DFT results

Crystal, Space group, System, Functional, Remark, Result
low-cristobalite SiO₂(101) (single-silanol coverage: 4.9 nm⁻²), -, "band of the O-H stretch of OH bonded to Hf and Si (one mode per cell) at the reacting site before the step Hf-O-H* + ZnEt2 → Hf-O-ZnEt* + C2H6 (earlier: HfCl4 binds at O-H and loses Cl as HCl, then H2O replaces the grafted group's Cl with OH, releasing HCl (three times)), 1.6 nm² cell", rev-vdW-DF2, such values missed their lab check in r2SCAN+rVV10, harm. freq. 3574 cm⁻¹
bare Mo(110), -, "band of the C-H stretch of CH3 bonded to Mo and Si (the highest in wavenumber of 3 such; 2 modes per cell) at the reacting site after the step SiHMe3 → SiMe3* + H*, 1.1 nm² cell", rev-vdW-DF2, such values missed their lab check in r2SCAN+rVV10; the product may have lower forms, ω_harm (intensity-weighted mean) 2942 cm⁻¹
clean (111) surface of iridium, -, "gain peak (mostly the symmetric N-H stretch of NH2 bonded to two Ir) in the infrared difference spectrum (after less before, reacting groups only, field normal to the surface, 20 cm-1 line width) of the step N2H4 → NH2* + NH2* (N2H4 dissociates at its N-N bond), 1.0 nm² cell", r2SCAN+rVV10, such values missed their lab check in r2SCAN+rVV10; the product may have lower forms, harm. freq. 3405 cm⁻¹
2H-WSe₂, P6₃/mmc, "substitutional Cl on the Se site next to H at an interstitial site, 2H polytype, at the measured lattice, charge -1, Cs symmetry, local vibrational mode: the 2nd highest of 3", HSE06, -, harm. freq. 1293 cm⁻¹
bare silicon (001) surface with a 2×1 reconstruction, -, "band of the wag of GeH2 bonded to Ge (mixed with the wag of H bonded to Ge and Si; the higher in wavenumber of 2 such; one mode per cell) at the reacting site after the step Ge2H6(g) → Ge2H5* + H* (at the two atoms of one dimer (bare Si and bare Ge)), 2.4 nm² cell", rev-vdW-DF2, the product may have lower forms, harm. freq. 713 cm⁻¹
β-Si₃N₄(0001) surface terminated with 6.0 NH₂ and 6.0 NH per nm², -, "band of the antisymmetric Si-C stretch of CH3 bonded to Si (mixed with the rock of CH3 bonded to Si; the lower in wavenumber of 2 such; one mode per cell) at the reacting site after the step N-H* + SiMe2(NMe2)2 → N-SiMe2(NMe2)* + HNMe2, 1.5 nm² cell", rev-vdW-DF2, such values missed their lab check in r2SCAN+rVV10; the product may have lower forms, harm. freq. 660 cm⁻¹
bare Rh(111), -, "band of the Al-Cl stretch of Cl bonded to Al and Rh (one mode per cell) at the reacting site after the step AlCl3 → AlCl2* + Cl*, 1.0 nm² cell", rev-vdW-DF2, such values missed their lab check in r2SCAN+rVV10; the product may have lower forms, harm. freq. 361 cm⁻¹
"Y₂O₃(111) (bixbyite, hydroxylated, 3.1 bridging OH/nm²)", -, "band of the rock of CH3 bonded to Si (the 3rd highest in wavenumber of 3 such; one mode per cell) at the reacting site after the step O-H* + SiMe3(NMe2) → O-SiMe3* + HNMe2, 1.9 nm² cell", r2SCAN+rVV10, such values missed their lab check in r2SCAN+rVV10; the product may have lower forms, harm. freq. 662 cm⁻¹; harmonic wavenumber ν̃ of the deuterated analogue (D instead of H) 497 cm⁻¹
clean (0001) surface of ruthenium, -, "band of the umbrella of CH3 bonded to Al (one mode per cell) at the reacting site after the step AlMe3 → AlMe2* + Me*, 1.0 nm² cell", r2SCAN+rVV10, such values missed their lab check in r2SCAN+rVV10; the product may have lower forms, harm. freq. 1194 cm⁻¹; harmonic wavenumber ν̃ of the deuterated analogue (D instead of H) 936 cm⁻¹
"OH-covered monoclinic HfO₂(-111) (2.3 terminal OH nm⁻², 2.3 bridging OH nm⁻²)", -, "band of the Mo-Cl stretch of Cl bonded to Mo (mixed with the Hf-O stretch of O bonded to Hf and Mo; one mode per cell) at the reacting site before the step O-MoO2Cl* + H2O → O-MoO2(OH)* + HCl (earlier: MoO2Cl2 binds at O-H and loses Cl as HCl), 1.3 nm² cell", r2SCAN+rVV10, such values missed their lab check in r2SCAN+rVV10, harm. freq. 410 cm⁻¹
"Si₀.₅Ge₀.₅(100) dimer row with OH on Si and H on Ge in every dimer, alternating side to side", -, "band of the bend of GeH bonded to three Si (2 modes per cell) at the reacting site before the step O-H* + MoO2Cl2 → O-MoO2Cl* + HCl, 1.2 nm² cell", rev-vdW-DF2, one random arrangement of the alloy, ω_harm (intensity-weighted mean) 534 cm⁻¹
periclase (MgO), -, "substitutional Ga on the Mg site next to H at an interstitial site, charge -2, C3v symmetry, local vibrational mode: the highest of 2", HSE06 at r2SCAN's lattice, -, vibrational wavenumber in the harmonic approximation using a cell with 78 sites and a single k point 1734 cm⁻¹
hydroxylated α-Al₂O₃(0001) slab bearing 15.3 bridging OH per square nanometer of surface, -, "band of the antisymmetric Mo-Cl stretch of Cl bonded to Mo (2 modes per cell) at the reacting site before the step O-MoCl4* + H2O → O-MoCl3(OH)* + HCl (earlier: MoCl5 binds at O-H and loses Cl as HCl), 1.4 nm² cell", rev-vdW-DF2, "such values missed their lab check in r2SCAN+rVV10; less sure, as it couples to atoms that were held", ω_harm (intensity-weighted mean) 372 cm⁻¹